Calculated properties

Ac3BC2N (P2/m), (110) surface by r2SCAN meta-GGA => surface energy 0.7 J/m²
Ba₆La₂Al₃IrO₁₅ (010) (Cmc2₁, orthorhombic) by r2SCAN meta-GGA => surface energy 0.8 J/m²
VO₂F (vanadium dioxyfluoride) (C2/c, monoclinic), (201̄) surface plane by r2SCAN+U+rVV10 => surface energy 0.4 J/m²
FeSb₈(BF₄)₇F₃₆ (010) (Cm, monoclinic) by r2SCAN+rVV10 (remark: perhaps lowered by a distortion) => surface energy 0.2 J/m²
YPd₄Cu₆Au₂ (031) (Immm, orthorhombic) by r2SCAN meta-GGA => surface energy 1.5 J/m²
Ba₂AgSi₃ (001) (Fddd, orthorhombic) by r2SCAN meta-GGA => surface energy 0.9 J/m²
YOsIr (102) (Amm2, orthorhombic) by r2SCAN meta-GGA => surface energy 2.2 J/m²
Pd₂Bi (101̄2) (P6₃/mmc, hexagonal) by r2SCAN+rVV10 => surface energy 0.8 J/m²
tetragonal Mo2B (I4/mcm), (211) surface by r2SCAN meta-GGA => surface energy 3.1 J/m²
MnFe₆Co (112̄0) (R3̄m, rhombohedral) by r2SCAN meta-GGA => surface energy 2.4 J/m²
Ti₃VIr₂O (331) (Fd3̄m, cubic) by r2SCAN meta-GGA => surface energy 2.5 J/m²
Mo₃C₂ (130) (Cmcm, orthorhombic) by r2SCAN meta-GGA => surface energy 2.1 J/m²
triclinic nickel metavanadate (100) by r2SCAN+U => surface energy 0.7 J/m²
Cu4ZnGa2GeS8 (P-42m), (001) surface by r2SCAN+rVV10 => surface energy 0.7 J/m²
AlTe₃ (011̄3) (P3̄m1, trigonal) by r2SCAN+D4 (remark: perhaps lowered by a distortion) => surface energy 0.2 J/m²
Na₃Ge₃TaSi₂O₁₄ (101̄0) (P321, trigonal) by r2SCAN meta-GGA => surface energy 1.3 J/m²
Sr₂Mg₁₂Mn₄Rh₉Pd₈ (0001) (P3̄m1, trigonal) by r2SCAN+rVV10 => surface energy 0.3 J/m²
Li₁₂Ag₃₆Po₅Te₂ (0001) (P3̄, trigonal) by r2SCAN meta-GGA => surface energy 0.2 J/m²
Mg₆TiO₈ (130) (Cmcm, orthorhombic) by r2SCAN meta-GGA => surface energy 1.3 J/m²
GaAl₃Sb₃As (100) (Pmn2₁, orthorhombic) by r2SCAN+rVV10 => surface energy 0.7 J/m²
ullmannite-type BiIrS (100) by r2SCAN meta-GGA => surface energy 1.0 J/m²
Mg₃TeSe₂ (331̄) (Cc, monoclinic) by r2SCAN+rVV10 => surface energy 0.6 J/m²
AgZn₇Ta₁₆O₄₈ (111) (Cm, monoclinic) by r2SCAN meta-GGA => surface energy 1.3 J/m²
tetragonal scheelite bismuth vanadate (112) by r2SCAN meta-GGA => surface energy 0.5 J/m²